Computed values

Formula; Space group; Case; Theory; Result; measured
Sb6SeS5; #1; 2 GPa; r²SCAN+D3(BJ); "lattice constant a 5.497 Å; lattice constant b 7.295 Å; lattice constant c 8.534 Å; density 5.282 g/cm³; mean distance to the nearest neighbour 2.539 Å; shortest distance from Se to its first shell of neighbours 2.658 Å"; -
MgCdZn2TeSe3; #6; -; HSE06; "lattice constant a 7.308 Å; lattice constant b 4.223 Å; lattice constant c 14.14 Å; density 4.885 g/cm³; mean distance to the nearest neighbour 2.549 Å; β of the conventional cell 100.0 °"; -
W4S2Te3Se3; #6; -; r²SCAN+rVV10; "lattice constant a 5.801 Å; lattice constant b 3.352 Å; lattice constant c 13.43 Å; density 9.025 g/cm³; mean distance to the nearest neighbour 2.520 Å; β of the conventional cell 90.62 °"; -
V2Sn3Se10; #164; 2 GPa; r²SCAN+D3(BJ); "lattice constant a 3.681 Å; lattice constant c 28.93 Å; density 6.105 g/cm³; mean distance to the nearest neighbour 2.615 Å; shortest distance from V to its first shell of neighbours 2.537 Å; longest distance from V to its first shell of neighbours 2.539 Å"; -
Hf4Zr4Mo3WIr4; #215; -; r2SCAN; "lattice constant a 6.566 Å; density 13.61 g/cm³; mean distance to the nearest neighbour 2.840 Å; shortest distance from Mo to its first shell of neighbours 2.841 Å; longest distance from Mo to its first shell of neighbours 2.842 Å"; -
Cs3Rb3Bi2; P3m1; -1.6% biaxial strain in the (0001) plane; HSE06; "lattice constant a 6.451 Å; lattice constant c 12.04 Å; density 4.106 g/cm³; mean distance to the nearest neighbour 3.853 Å; shortest distance from Cs to its first shell of neighbours 3.968 Å; longest distance from Cs to its first shell of neighbours 4.264 Å"; -
WCrFe; #74; -; r2SCAN; "lattice constant a 4.613 Å; lattice constant b 4.846 Å; lattice constant c 6.593 Å; density 13.14 g/cm³; mean distance to the nearest neighbour 2.455 Å"; -
hexagonal VSi2; -; -; r2SCAN; "lattice constant a 4.534 Å; lattice constant c 6.322 Å; density 4.741 g/cm³; mean distance to the nearest neighbour 2.472 Å; shortest distance from V to another atom 2.490 Å"; a = 4.6, c = 6.4 Å (hexagonal), density 4.627 g/cm³ (X-ray)